{"formula": "Co3 Ni3 S3 Sn4 Te1", "sg": "Cm", "xc": "r2SCAN meta-GGA", "density of states within about 0.4 eV of the Fermi level [states/eV per atom]": 0.605}
{"formula": "PbSnSTe", "sg": "P4/mmm", "xc": "PET-OMat-S (machine-learned potential)", "remark": "without LO-TO splitting", "top optical phonon [cm⁻¹]": 90}